First-principles data

Ba2Fe4P3Br3 (space group Amm2) (-1.5% uniaxial strain along [100]) was studied in GGA-PBEsol, where its a-axis length equals 5.097 Å, its b-axis length equals 7.734 Å, its c-axis lattice parameter equals 13.39 Å, its ρ equals 5.227 g/cm^3, its average nearest-neighbor distance equals 2.456 Å and its distance from phosphorus to the closest atom in its first coordination shell equals 2.218 Å.

Within GGA-PBE, trigonal HfZrSnO6 (space group P3m1, #156) (P = 10 GPa) is found to have an a-axis length of 3.533 Å, a c-axis lattice parameter of 8.916 Å, a ρ of 8.347 g/cm^3, an average nearest-neighbor distance of 2.174 Å, a distance from oxygen to the closest atom in its first coordination shell of 2.167 Å and a largest O–ligand distance in the first coordination shell of 2.546 Å.

Within r²SCAN, Ge2Si (space group P3m1) (+1% uniaxial strain along [11-20]) is found to have an a-axis length of 3.937 Å, a c-axis lattice parameter of 19.49 Å, a ρ of 4.374 g/cm^3, an average nearest-neighbor distance of 2.412 Å, a distance from silicon to the closest atom in its first coordination shell of 2.391 Å and a largest Si–ligand distance in the first coordination shell of 2.419 Å.

Within GGA-PBEsol, hexagonal MoRe6Co (space group P-6m2, #187) ((11-20) plane strained biaxially by +3%) is found to have an a-axis length of 5.539 Å, a c-axis lattice parameter of 4.533 Å, a ρ of 18.04 g/cm^3, an average nearest-neighbor distance of 2.635 Å, a distance from molybdenum to the closest atom in its first coordination shell of 2.658 Å and a largest Mo–ligand distance in the first coordination shell of 2.784 Å.